Simulation summary

[BEEF-vdW] Pd12AuIn3 (P4/mmm), Zn substituting for In (site 2 of 2), 1 in 6: density of electronic states g(E) within roughly 0.4 eV on either side of the Fermi level = 0.873 states/eV per atom
[revTPSS] Sb4SSeTe4, ultrathin sheet (remark: doubtful): valence band maximum below the vacuum level = 4.9 eV
[PBEsol] SnInNi (No. 216): mean atomic volume = 19 Å^3/atom
[HSE06] PbIn9Zr4Mg2 (No. 8), middle pair: density of electronic states g(E) within roughly 0.4 eV on either side of the Fermi level = 0.407 states/eV per atom
[MACE-MPA-0 (machine-learned potential)] Ni3La3Ge2 (No. 63): compression modulus = 59 GPa
[rVV10] Sn2Nb2S7Se (No. 156), neutral sulfur-site vacancy (VS) (site 6 of 7), 36-atom cell: density of electronic states g(E) within roughly 0.4 eV on either side of the Fermi level = 0.363 states/eV per atom
[PBEsol] Ti6Ir5 (Cmmm), (010) surface, 12.7 Å film: specific surface energy = 2.2 J m-2
[r2SCAN+SOC] Pt2HfScSr (No. 119), (100) surface, 6.8 Å film: specific surface energy = 1.4 J m-2
[HSE06] Sn3In3Ag2 (No. 21): calculated electronic band gap = 0.0 eV
[optPBE-vdW] In2Te3 (C2/m), sheet, 1 layer: conduction band minimum below the vacuum level = 4.3 eV
[r2SCAN+SOC] PdAsS (No. 198), (001) surface, 8.9 Å film (remark: doubtful: it includes the strain energy of another functional's geometry): specific surface energy = 0.5 J m-2
[r²SCAN] Ta2ZrN (No. 129), boron replacing nitrogen (BN), 1 in 8: substitution energy E_sub = 2.4 eV
[HSE06] AgCrTe2 (R-3m), (10-10) surface, 3.4 Å film (remark: doubtful): work function Φ = 5.2 eV
[HSE06] MoPO4 (No. 63) (remark: not the ground state): calculated largest gap near E_F = 2.385 eV, calculated energy gap between occupied and unoccupied states = 2.385 eV, largest atomic spin magnetic moment = 2.009 μ_B
[r2SCAN+rVV10] TiHf3S3Se5 (No. 6), ultrathin sheet, 1 layer: directionally averaged hole effective mass (harmonic mean) = 0.185 mₑ
[OFR2] YNi2Zn3 (P6/mmm), Hf substituting for Y, 1 in 6 (remark: doubtful: it includes the strain energy of another functional's geometry): substitution energy E_sub = 0.7 eV
[r2SCAN+D3(BJ)] Nb2Se8ICl (No. 1): formation enthalpy = -0.6 eV atom⁻¹
[r2SCAN+D4] Al4GaIn3N8 (No. 8), neutral nitrogen-site vacancy (VN) (site 2 of 8), 32-atom cell, from the pure elements: defect formation enthalpy ΔH_f = 4.3 eV
[PBEsol] Sn3GaPt2Ca2 (No. 8), (010) surface, 8.7 Å film: mean nearest-neighbour distance = 2.721 angstrom, height difference between the highest and lowest nuclei in the film = 7.110 angstrom, shortest interatomic distance d_min = 2.496 angstrom
[r²SCAN] Ge5Si2C (No. 6), neutral carbon-site vacancy (VC), 32-atom cell: density of electronic states g(E) within roughly 0.4 eV on either side of the Fermi level = 0.174 states/eV per atom
[r²SCAN] Ir5Cr (No. 38), (110) surface, 3.4 Å film (remark: doubtful): work function Φ = 4.9 eV
[r2SCAN+rVV10] tetragonal InTe (No. 140), tin replacing indium (SnIn) (4-fold site), 1 in 16 (remark: doubtful: the moment doesn't fit the electron count, so bands are partly filled on this k-mesh): total spin moment per cell = 0.893 μ_B, largest atomic spin magnetic moment = 0.100 μ_B
[r²SCAN] Ni2CoMn (No. 123): density of electronic states g(E) within roughly 0.4 eV on either side of the Fermi level = 0.615 states/eV per atom, spin polarisation near the Fermi level = -44.82 %, largest atomic spin magnetic moment = 3.610 μ_B
[r2SCAN+D3(BJ)] Mg2SeI2 (No. 164), ultrathin sheet, 2 layers: conduction band minimum below the vacuum level = 3.3 eV